Au5Zn3 (P4/mmm), (001) biaxial strain, ε = +1%; HSE06 hybrid DFT; cell volume per atom: 16.4 Å3/atom
YFeGa (P4/nmm), -1% biaxial strain in the (110) plane; DFT (PBEsol); cell volume per atom: 18.0 Å3/atom
BaNbS3 (Pm-3m); PET-MAD-S 1.6 (machine-learned potential); cell volume per atom: 23.3 Å3/atom
YGa3 (Pm-3m); HISS; cell volume per atom: 19.2 Å3/atom
NiCd6 (R-3m); DFT (PBEsol); cell volume per atom: 18.7 Å3/atom
Mg3Zn3Se5Te (P3m1); r2SCAN meta-GGA; cell volume per atom: 25.5 Å3/atom
Cr2HgN (Pmmn); PET-OMat-S (machine-learned potential); cell volume per atom: 13.5 Å3/atom
FeAgCu2 (I-4m2); r2SCAN meta-GGA; cell volume per atom: 13.3 Å3/atom
Hf4MoCN4 (I4mm); DFT (PBEsol); cell volume per atom: 11.2 Å3/atom
Ba3As2N (P-62m); rMS-RPBEl; cell volume per atom: 31.9 Å3/atom
Hf4CrN5 (R-3m); BEEF-vdW; cell volume per atom: 11.1 Å3/atom
AuMgBi (P3m1); OFR2; cell volume per atom: 23.3 Å3/atom
LiNbPt2 (P4/mmm); TM; cell volume per atom: 14.1 Å3/atom
Bi2Au2Sn (P3m1); MACE-MPA-0 (machine-learned potential) (remark: doubtful: it relaxed to a cell whose proportions differ from the given one's by over 8%); cell volume per atom: 27.5 Å3/atom
Fe3PtPdNi7 (Pmm2); DFT (PBEsol); cell volume per atom: 11.5 Å3/atom
In12C2P3N (P1), (001) biaxial strain, ε = -1.2%; HSE06 hybrid DFT; cell volume per atom: 20.3 Å3/atom